First-principles data

Compound & System & Functional & Remark & Result \\
\hline
bare NiAl(110) & surface Al atom (bonded to 6 Ni and 4 Al, and to Cl of the adsorbate; level with the adsorbate-free surface's top heavy atom) beside adsorbed atomic Cl, coverage 1.08 per nm² & r2SCAN ΔSCF on r2SCAN+rVV10 geometries & its lab check passed, but had no case like this & Al 2p3/2 core-level shift with respect to the substrate line 0.45 eV; initial-state component of the Al 2p3/2 binding energy shift with respect to the substrate line 0.57 eV; final-state relaxation term in BE(Al 2p3/2) − BE(substrate Al 2p3/2) -0.12 eV \\
amorphous Al$_2$O$_3$ with a surface fluorine density of 7.2 nm⁻² & surface Al atom (bonded to 3 O and F; 1.7 Å below the adsorbate-free surface's top heavy atom) beside reacted InMe3 (split into C2H6In (on F) and CH3 (on Al)), 0.90 nm⁻² coverage & HSE06 ΔSCF on r2SCAN+rVV10 geometries & its lab check passed, but had no case like this; one small patch, and a learned potential made the glass; the surface is metastable, as it has a lower form; other products may be lower & Al 2p3/2 core-level shift with respect to the substrate line -0.66 eV \\
AlN(0001) with 0.75 F per top-layer Al atom & surface Al atom (bonded to 3 N, and to Cl of the adsorbate; 1.8 Å below the adsorbate-free surface's top heavy atom) beside reacted SiCl4 (split into Cl3Si (on F) and Cl (on Al)), 1.00 nm⁻² coverage & PBEsol ΔSCF on r2SCAN+rVV10 geometries & its lab check passed, but had no case like this; the slab has an unscreened polarization field; the slab's own field lowers the top's lines by roughly 0.55 eV against the substrate's; other products may be lower & Al 2p3/2 core-level shift with respect to the substrate line 0.55 eV \\
bare RuAl(110) & surface Al atom (bonded to 6 Ru and 3 Al, and to F of the adsorbate; level with the adsorbate-free surface's top heavy atom) beside reacted CF2 (split into CF (on Ru) and F (on Al)), coverage 1.00 per nm² & RPBE ΔSCF on r2SCAN+rVV10 geometries & its lab check passed, but had no case like this; other products may be lower & Al 2p3/2 core-level shift with respect to the substrate line 1.07 eV \\
α-cristobalite SiO$_2$(101) with 4.9 Q³ silanols/nm² & Al atom (in C2H7AlN; bonded to N and C, and to 2 O of the surface) of the adsorbed product of the step O-AlEt2* + NH3 → O-AlEt(NH2)* + C2H6 (earlier: AlEt3 monomer binds at O-H and loses Et as C2H6), 0.61 nm⁻² coverage & r2SCAN ΔSCF on r2SCAN+rVV10 geometries & not checked against measurements; the product may have lower forms & Al 2p3/2 BE shift vs. Al bonded to 3 C in AlEt3(g) 0.44 eV; initial-state part of the Al 2p3/2 shift (relative to Al bonded to 3 C in gaseous AlEt3) 0.83 eV; final-state (screening) part of the Al 2p3/2 shift (relative to Al bonded to 3 C in gaseous AlEt3) -0.39 eV \\
pristine Rh(111) & Al atom (in AlCl2; bonded to 2 Cl, and to 3 Rh of the surface) of the adsorbed product of the step AlCl3 → AlCl2* + Cl*, 1.01 nm⁻² coverage & r2SCAN ΔSCF on r2SCAN+rVV10 geometries & not checked against measurements; the product may have lower forms & ΔBE(Al 2p3/2) vs. Al bonded to 3 Cl in gas-phase AlCl$_3$, after adding the work function Φ of the adsorbate-free surface -4.49 eV; Al 2p3/2 binding-energy shift excluding final-state relaxation, with the pre-adsorption surface work function added (reference: Al bonded to 3 Cl in gas-phase AlCl$_3$) -1.29 eV; screening contribution ΔE$_{scr}$ to the Al 2p3/2 XPS shift from Al with 3 Cl nearest neighbours in AlCl$_3$ vapour, after adding the surface's pre-adsorption work function -3.20 eV \\